Calculations on In2SeTe (Cm) (uniaxially strained by -1.6% along [100]) with PBE+D3(BJ) yield an energy relative to the unstrained cell of 1.246 meV/atom and a uniaxial stress, positive in tension of -0.752 GPa.
With DFT (PBEsol), we obtain for Cl3Y (P6_3/m) (uniaxially strained by -2.4% along [0001]) an energy relative to the unstrained cell of 1.358 meV/atom and a uniaxial stress, positive in tension of -0.836 GPa.
Calculations on BaGaGeH (P3m1) (+1.5% isotropic strain within the (11-20) plane) with DFT (PBE) yield an energy relative to the unstrained cell of 2.622 meV/atom and a mean in-plane stress, positive in tension of 1.344 GPa.
With GFN1-xTB (tight binding), we obtain for NbS8W3 (P-6m2) (+2.4% biaxial strain in (0001), no Poisson relaxation) an energy relative to the unstrained cell of 12.99 meV/atom and a mean in-plane stress, positive in tension of 4.804 GPa.